Computed values

* surface step NH3* + Cl* → NH2* + HCl* on the Co/Si-terminated (110) face of CoSi2: optB88-vdW//rev-vdW-DF2 (remark: the same calculation in rev-vdW-DF2 missed its lab check) energy barrier measured from the isolated adsorbed reactants 1.22 eV
* gaseous FeCp(OH), name: (cyclopentadienyl)(hydroxo)iron: r2SCAN-D4//ωB97X-D3(BJ) (remark: not checked against measurements) first vertical ionization energy 7.67 eV, vertical electron affinity 0.61 eV, adiabatic electron affinity EA_ad 0.71 eV, negative-ion vertical detachment energy 0.88 eV
* cubic BAs (F-43m), interstitial P, in the growth that favours it most, with chemical potentials relative to the elements of -0.82 eV for P: r2SCAN with HSE06 band edges (remark: a lower state may be missing; not checked against measurements) formation energy at the VBM for charge state +1 7.18 eV, formation energy at the VBM for charge state 0 7.81 eV
* amorphous phase of In-Ga-Zn-O with 3:1:1 cation stoichiometry, O atom (neighbours Zn at 1.93 Å (which has 4 O), In at 2.04 Å (4 O), In at 2.21 Å (5 O), In at 2.30 Å (5 O); 2.46 Å from the defect) at an O vacancy (charge +1; the missing O was bonded to 2 In and 1 Ga; nearest metals In at 1.7 Å, Ga at 2.0 Å, In at 2.3 Å, In at 3.0 Å and In at 3.4 Å): r²SCAN (remark: a learned potential made the glass; it may ionize in a larger cell; this form is never the stable one in HSE06) local s spin magnetization inside the PAW sphere 0.008 electrons, np↑ − np↓ within the atomic PAW sphere 0.089 electrons
* interstitial C at the asymmetric 40.5° grain boundary (5 -14 3)/(-5 -13 6) (Σ23) in bcc Mo, site ranked 61 of 82 from the most stable by a learned potential, 0.66 solute atoms per nm²: r²SCAN (remark: not checked against measurements) segregation energy vs. lowest-energy bulk site in Mo (E_seg < 0: bound) -0.61 eV
* stack of MoSe2, MoSe2 and WSe2 (bottom to top) in AbA CaC BcB stacking, sites lettered from the bottom, anions in capitals, strained to a common lattice: LDA (remark: not checked against measurements) vdW gap d_vdW between layers 1 and 2 from the bottom (atomic plane to atomic plane) 3.039 angstrom, vdW gap d_vdW between layers 2 and 3 from the bottom (atomic plane to atomic plane) 3.056 angstrom
* rutile tin(IV) oxide (P4_2/mnm, #136), O vacancy, charge +2, no free-carrier scattering, 1e20 defects/cm³: r2SCAN + T-matrix and Boltzmann transport (remark: this method missed its lab check on dopants that give free carriers; the defect's scattering is probably a little low; a lower structure may have been missed; this charge state may not be the stable one) ⟨τph-def⁻¹⟩ at 1.5 THz 2.2 ns⁻¹, ⟨τph-def⁻¹⟩ at 2 THz 8.8 ns⁻¹, ⟨τph-def⁻¹⟩ at 3 THz 56 ns⁻¹, ⟨τph-def⁻¹⟩ at 4 THz 57 ns⁻¹, ⟨τph-def⁻¹⟩ at 6 THz 77 ns⁻¹, ⟨τph-def⁻¹⟩ at 8 THz 85 ns⁻¹
* F-covered Si(100) at 6.8 F atoms/nm², starting from the clean p(2×2) buckled-dimer surface, removal of one surface atom as SiF2(g), 1.18 nm² cell: RPBE//r2SCAN+rVV10 (remark: not checked against measurements; an upper bound) E_rem, lowest value among the sites found, any ligands sourced from the surface 3.71 eV
* gas-phase dissociative ionization e⁻ + SeCl(OEt) → Se(OEt) + Cl⁺ + 2 e⁻: B2GP-PLYP-D3(BJ)//ωB97X-D3(BJ) (remark: not checked against measurements) thermochemical onset at 0 K 15.46 eV
* AlMe2Cl adsorbed on Ir(111), with a quarter layer of O in fcc hollows (2×2), coverage 0.98 per nm², intact: r2SCAN+rVV10 (remark: at best metastable, as a reacted form is lower in r2SCAN+rVV10) Bader charge on the adsorbate (net, positive for electron loss) 0.29 e, adsorbate-induced work function change -0.11 eV
* aqueous conversion of [Cu(C3H2O4)2(H2O)]²⁻ (square pyramidal, doublet, ligand bound by 4 carboxyl O) to [Cu(C3H2O4)2(H2O)2]²⁻ (square pyramidal, doublet, ligand bound by 3 carboxyl O), balanced by liquid water; ligand, in any protonation state: malonate: ωB97M-V/SMD//B3LYP-D4 with no outer waters (remark: not checked against measurements) standard free energy change ΔG° at 25 °C 23.0 kJ mol⁻¹
* Hf2Si2O5N2 in non-crystalline form, reaction Si-O + H2O → Si-OH + H-O of one molecule with one Si-O bond, at the bond with the lowest transition state found: PBE0-D3(BJ) on r2SCAN+rVV10 geometries (remark: barely checked against measurements; a learned potential made the glass; probably about 0.2 eV too low, to judge by coupled cluster on molecules; the search is unsure in glasses with a metal; the attacked bond doesn't fully break; includes the molecule's move from another atom, where it may react more easily) Ea (from the molecule's lowest state next to the bond) 0.77 eV
* β-trisilicon tetranitride, Tc-on-Si substitution, in its lowest form at each charge: HSE (remark: the supercell may bias an open shell's anisotropy; not checked against measurements) slope of the defect formation energy versus biaxial strain in the (001) plane (tensile positive) for charge state 0 -126 meV/%, lowest slope of formation energy vs. tensile strain among defect orientations, uniaxial stress along [100], charge 0 -88 meV/%, maximum ∂E_form/∂ε over orientations, uniaxial tension along [100] with lateral relaxation, charge state 0 8 meV/%
* tetraboron carbide (B4C) (Cm, #8), interstitial W atom: r²SCAN Q_Bader(W), q = +2 1.20 e, Q_Bader(W), q = +1 1.16 e, Q_Bader(W), q = 0 0.99 e, Q_Bader(W), q = -1 1.01 e, Q_Bader(W), q = -2 0.85 e, Q_Bader(W), q = -3 1.10 e
* wz-AlN with a cation-site Sc concentration of 16.7%, (0001) film at +2% biaxial strain, one quasi-random Al40Sc8N48 cell, lowest unconstrained path found for polarization reversal in 48 formula units: HSE06 on r2SCAN+rVV10 geometries (remark: not checked against measurements) polarization reversal barrier 65.5 meV per formula unit
* single substitutional Pt impurity in the surface plane of Cu(110): rev-vdW-DF2 (remark: this method missed its lab check on pure metals) substitution energy E_sub (Pt on the Cu site, elemental solid reference states) -0.19 eV, E_segr from a like site at 3.7 Å depth to this site (negative if exothermic) 0.38 eV
* underdense amorphous InGaZnO4 of density 5.53 g/cm³, Ga atom (neighbours O at 1.84, 1.87, 1.88 and 1.92 Å; nearest metal Ga at 2.82 Å; 2.29 Å from the defect) at an O vacancy (charge +2; the missing O was bonded to 1 Ga and 3 Zn; nearest metals Ga at 2.3 Å, Zn at 2.6 Å, Zn at 3.1 Å, Zn at 3.5 Å and Ga at 3.6 Å): r²SCAN (remark: such values missed their lab check; a learned potential made the glass) NQCC C_Q for Ga-71 33.7 MHz, asymmetry parameter of the nuclear quadrupole interaction 0.35
* bare Si(100), with buckled dimers (p(2×2)) versus amorphous Si3N4 with 4.3 NH2 and 4.3 NH per nm², initial uptake of SiCl4 with no inhibitor, precursor at 10 Pa: transition-state theory on HSE06-D3(BJ)//r2SCAN+rVV10 (no better than guessing on published processes) (remark: r2SCAN+rVV10 missed its lab check on sticking probabilities; first steps on ideal surfaces, not a film's selectivity; one patch of a glass that a learned potential made; the slab has a lower form; this approach missed its lab check on selectivity; uptake on bare Si may be too low) log10 of the ratio of the uptake rate on bare Si to that on Si3N4 at 400 °C -1.5, log10 of the ratio of the uptake rate on bare Si to that on Si3N4 at 500 °C -1.3, log10 of the ratio of the uptake rate on bare Si to that on Si3N4 at 600 °C -1.1
* single substitutional C impurity in the surface plane of Rh(111), C relaxes off the site: r2SCAN+rVV10 on rescaled rev-vdW-DF2 geometries (remark: the same calculation in rev-vdW-DF2 missed its lab check on pure metals; the slab may have a lower magnetic state; metastable, as the impurity lies lower away from the site) substitutional incorporation energy (C supplied by gaseous CH4 minus 2 H2, displaced Rh going to crystalline Rh) 2.93 eV, E_segr from a like site at 4.3 Å depth to this site (negative if exothermic) -0.94 eV
* α-aluminum(III) oxide, Mg-on-Al substitution, charge +1, spin 1, about C1 symmetry, nucleus: O with 4 Al at 1.88 to 2.04 Å, 6.87 Å from the atom with the most spin: HSE principal component of A(¹⁷O) with the smallest absolute value 3.80 MHz, ¹⁷O HFC principal value Aii (second largest in magnitude) 3.82 MHz, ¹⁷O A-tensor eigenvalue of largest magnitude -42.7 MHz, core-polarization contribution to the ¹⁷O isotropic hyperfine coupling constant 13.0 MHz
* gas-phase dissociative electron attachment e⁻ + SiMeEt → SiMe + C2H5⁻: ωB97M-V//ωB97X-D3(BJ) (remark: not checked against measurements) thermochemical onset at 0 K 3.29 eV
* gas-phase reaction Ge2H6 → GeH2(GeH3) + H: r2SCAN-D4//PBE0-D3(BJ) DH_298 (bond dissociation enthalpy) 333.1 kJ mol⁻¹
* gaseous TeH(OSiMe3), name: hydrido(trimethylsiloxo)tellurium: ωB97M-V//ωB97X-D3(BJ) Te 5p weight in the excess-electron MO of the relaxed anion 69 %, O 2p weight in the excess-electron MO of the relaxed anion 21 %, rms radius of the anion orbital holding the extra electron after geometry relaxation 2.1 angstrom
* α-AlF3(01-12) at its fivefold site, reaction Al(acac)2* + F* → Al vacancy + AlF(acac)2(g) at a top Al atom (originally bonded to 5 F), 1.92 nm² cell: RPBE//r2SCAN+rVV10 (remark: not checked against measurements; a state may be metastable) desorption energy (E_des) of the etch product 1.00 eV